Calculated properties

| crystal | space group | method | σ_SH (HSE06) [ħ/e S/cm] | SHC for spin along the spin-current direction (HSE06) [ħ/e S/cm] |
|---|---|---|---|---|
| Ca1 Pt3 Si2 | C2/m | HSE06, intrinsic part, bands filled at 300 K | 203 | 167 |
| As1 Na1 Pt1 | P21/c | HSE06, intrinsic part, bands filled at 300 K | 124 | 151 |
| Au3 Si1 Tl1 | P4/nmm | HSE06, intrinsic part, bands filled at 300 K | 14 | 156 |
| As1 Bi1 Pb1 | P3m1 | HSE06, intrinsic part, bands filled at 300 K | 715 | 276 |